First-principles data

With HISS, we obtain for V_O near the orthorhombic Hf0.5Zr0.5O2(100)/amorphous Al2O3 interface (depth 2.1 Å into o-Hf0.5Zr0.5O2 measured from interface 2, 1 Hf + 2 Zr coordination) (remark: one site in one model; a metastable level in HSE06; the same calculation in HSE06 missed its lab check) an E_t − E_V (0/-1, o-Hf0.5Zr0.5O2) of 5.91 eV and an E_t − E_V (-1/-2, o-Hf0.5Zr0.5O2) of 5.81 eV.

Calculations on an O vacancy with added F near the interface of orthorhombic Hf0.5Zr0.5O2(100) on amorphous SiO2 (1.8 Å into the orthorhombic Hf0.5Zr0.5O2 from interface 1) with TASK (remark: one site in one model; the same calculation in HSE06 missed its lab check) yield an E_t − E_V (+1/0, o-Hf0.5Zr0.5O2) of 4.86 eV.